DFT results

HfO$_2$ (Pca2$_1$), complex of an Al dopant on a Hf site and a Ta dopant on a Hf site, charge -1, spin 1/2, about C1 symmetry, nucleus: Hf with 7 O at 2.03 to 2.29 Å, 3.46 Å from the atom with the most spin / HSE06 hybrid DFT (remark: the electron may be partly the host's own) / net spin on the atom (in its Voronoi cell): 0.003 electrons / net d spin on the atom (in its PAW sphere): 0.002 electrons
ordered Hf$_{0.5}$Zr$_{0.5}$O$_2$ (Pc), complex of an Al dopant on a Hf site and an Y dopant on a Hf site, polar orthorhombic phase, Hf and Zr in alternate (001) planes, charge -1, spin 1/2, about C1 symmetry, nucleus: Hf with 7 O at 2.06 to 2.22 Å, 3.63 Å from the atom with the most spin / PBEsol on HSE06 geometries (remark: this charge is never the stable one) / net spin on the atom (in its Voronoi cell): 0.000 electrons
4H-SiC, interstitial Rh, 4H polytype, charge 0, spin 1/2, about C1 symmetry, nucleus: Si with 4 C at 1.78 to 1.89 Å, 5.3 Å from the atom with the most spin / HSE06 hybrid DFT / net spin on the atom (in its Voronoi cell): 0.011 electrons / net s spin on the atom (in its PAW sphere): 0.002 electrons / net p spin on the atom (in its PAW sphere): 0.007 electrons / net d spin on the atom (in its PAW sphere): 0.002 electrons
monoclinic ZrO2 (P21/c), C on O's site next to Ti on Zr's site, charge +1, spin 1/2, on the O site with 3 Zr at a mean 2.09 Å, about C1 symmetry, nucleus: Zr with 7 O at 2.03 to 2.38 Å, 3.16 Å from the atom with the most spin / PBEsol on HSE06 geometries (remark: this charge is never the stable one) / net spin on the atom (in its Voronoi cell): 0.023 electrons
GaP, complex of a Si dopant on a Ga site and a Ga vacancy, charge 0, spin 1, about Cs symmetry, nucleus: P with 4 Ga at 2.36 to 2.39 Å, 3.85 Å from the atom with the most spin, mean of 2 alike / PBEsol on HSE06 geometries / net spin on the atom (in its Voronoi cell): 0.039 electrons
diamond cubic Si (Fd-3m), Au on Si's site next to Ge on Si's site, charge +1, spin 1, about Cs symmetry, nucleus: Si with 4 Si at 2.35 to 2.36 Å, 5.94 Å from the atom with the most spin, mean of 4 alike / HSE06 hybrid DFT (remark: the ground state is unsure) / net spin on the atom (in its Voronoi cell): 0.033 electrons / net s spin on the atom (in its PAW sphere): 0.002 electrons / net p spin on the atom (in its PAW sphere): 0.013 electrons / net d spin on the atom (in its PAW sphere): 0.001 electrons